DFT results

We ran DFT-HSE06 on HfFeGa5 in #123 (uniaxially strained by -1.2% along [100]) and found that its volume is 15.7 Å³ per atom.

We ran DFT-PBEsol on InAl6P7 in #160 and found that its mean electron mass is 0.33 electron masses.

When HfTaNbC2 in #44 (-2% isotropic strain within the (001) plane) is calculated with DFT (LDA), the calculated band gap is 0.00 eV.

When In7As2Sb5 in #160 (+1.5% [11-20] uniaxial strain, lateral dimensions fixed) is calculated with revPBE0, the calculated band gap is 0.35 eV.

We ran HSE03+SOC on NaLu2NbO6 in R3 and found that its volume is 13.3 Å³ per atom.

When Ca2Cu3 in #164 is calculated with DFT-PBEsol (remark: without LO-TO splitting), the top optical phonon is 244 cm⁻¹.

We ran DFT-PBEsol on SrN3F in P21/m and found that its static permittivity is 7.1.

When MnAl2 in #123 is calculated with r2SCAN+SOC, the net moment is 0.63 μB per atom.

When NaYAs2O7 in #5 (uniaxially strained by +2% along [100]) is calculated with DFT-HSE06, the calculated band gap is 5.70 eV.

When CoNiGe4 in R-3m (at 7.5 GPa) is calculated with DFT-HSE06, the calculated band gap is 0.00 eV.

We ran DFT (LDA) on Al2AsSb in P-4m2 and found that its calculated band gap is 0.62 eV.

When ZrNb2CN2 in #107 is calculated with DFT-r2SCAN, the density of states within about 0.2 eV of the Fermi level is 0.304 states/eV per atom, the Drude plasma energy (mean over directions) is 7.229 eV, the Drude plasma energy (in the basal plane) is 8.764 eV, the Drude plasma energy (along c) is 1.783 eV, the resistivity times mean free path, ρλ (mean over directions) is 8.330 10⁻¹⁶ Ω m² and the resistivity times mean free path, ρλ (in the basal plane) is 5.696 10⁻¹⁶ Ω m².

We ran EAM (force field) on TiAg2Al in #225 (remark: without LO-TO splitting) and found that its top optical phonon is 208 cm⁻¹.

We ran BEEF-vdW on Hf2GeAs3 in P-4m2 and found that its density of states within about 0.2 eV of the Fermi level is 0.332 states/eV per atom.

When SmYO2Br2 in #74 is calculated with HSE06+D3(BJ), the net moment is 0.83 μB per atom.

When Zr4CdGa in #97 (uniaxially strained by -1% along [110]) is calculated with DFT-PBEsol, the volume is 20.6 Å³ per atom.